At the r2SCAN level, K₃Pb₂Cl₈ (space group P-1, no. 2) shows a volume of 37.9 Å³ per atom.
At the HSE06 level, Cu₂SiS₃ (space group Cmc2₁, no. 36) shows a volume of 17.9 Å³ per atom.
According to r2SCAN, CaZrAs2O8 (space group C2/m) has a volume of 14.2 Å³ per atom.
According to PBEsol, CsCaHCl₂ (space group P4/mmm, no. 123) has a volume of 26.5 Å³ per atom.
At the r2SCAN level, SrAgAl₃Ga₃ (space group P4mm, no. 99) shows a volume of 20.3 Å³ per atom.
At the MACE-MPA-0 (machine-learned potential) level, Fe2Co3NiPd2 (space group P-1) shows a volume of 12.6 Å³ per atom.
At the PBEsol level, MoPt2-type WPt₂ shows a volume of 15.0 Å³ per atom.
At the r2SCAN level, NiAu₄Zn₃ (space group P4/mmm, no. 123) shows a volume of 15.1 Å³ per atom.
At the r2SCAN level, CeY₃S₆ (space group P2₁/m, no. 11) shows a volume of 23.9 Å³ per atom.
According to HSE06, Ba₄As₂S (space group Fd-3m, no. 227) has a volume of 44.0 Å³ per atom.
According to SevenNet-0 (machine-learned potential), ordered Al₀.₅Ga₁.₅SeSTe (space group P1, no. 1) has a volume of 28.7 Å³ per atom.
According to r2SCAN+SOC, Rh₂Pt (space group I4/mmm, no. 139) has a volume of 14.3 Å³ per atom.
According to PBEsol, Cd₅Hg₇S₁₂ (space group Pm, no. 6) has a volume of 25.2 Å³ per atom.
At the PBEsol level, Cr₂Co₂C (space group C2/m, no. 12) shows a volume of 9.9 Å³ per atom.
At the r2SCAN level, Cs₂AsPS₆ (space group Imm2, no. 44) shows a volume of 32.0 Å³ per atom.
At the MEAM (force field) level, V₂Pt (space group Fmmm, no. 69) shows a volume of 14.2 Å³ per atom.
According to r2SCAN, ZrTi₂Ir (space group Ama2, no. 40) has a volume of 17.0 Å³ per atom.
According to HSE06+D3(BJ), Hf₃TaS₂Te₅Se (space group Pm, no. 6) has a volume of 25.0 Å³ per atom.
At the SevenNet-l3i5 (machine-learned potential) level, Ta₅MoCo₄ (space group P4/mmm, no. 123) shows a volume of 14.9 Å³ per atom.
According to GFN1-xTB (tight binding), ordered Sn₀.₅Si₀.₅ (space group Cm, no. 8) has a volume of 26.8 Å³ per atom.
At the PET-MAD-S 1.6 (machine-learned potential) level, Nb₃Ru₄Al (space group P4/mmm, no. 123) shows a volume of 15.3 Å³ per atom.
According to r2SCAN+D3(BJ), ordered Al₁.₅In₀.₅Se₅ (space group P1, no. 1) has a volume of 25.9 Å³ per atom.
According to r2SCAN, B₅N₄As (space group I-4m2, no. 119) has a volume of 7.2 Å³ per atom.
At the GAM level, La4TeSe2S5 (space group P1) shows a volume of 26.8 Å³ per atom.
According to r2SCAN, Ti₃C (space group Immm, no. 71) has a volume of 14.6 Å³ per atom.
At the r2SCAN level, TiTa₂NbC₄ (space group P4/mmm, no. 123) shows a volume of 10.9 Å³ per atom.
At the r2SCAN level, V₈Mo (space group I4/mmm, no. 139) shows a volume of 13.5 Å³ per atom.
At the PBEsol level, ordered In₀.₅Al₀.₅As₀.₅Sb₀.₅ (space group Pmmn, no. 59) shows a volume of 22.3 Å³ per atom.
At the r2SCAN+D3(BJ)-ATM level, InGaSe₃ (space group Cc, no. 9) shows a volume of 27.0 Å³ per atom.
According to rVV10, Li₂ReBr₆ (space group P-31m, no. 162) (remark: not the ground state) has a volume of 25.8 Å³ per atom.
According to PBEsol, Co₄NiCu (space group P3m1, no. 156) has a volume of 10.5 Å³ per atom.
At the PBEsol level, ordered Mg₀.₅Zn₀.₅O (space group I4₁/amd, no. 141) shows a volume of 9.5 Å³ per atom.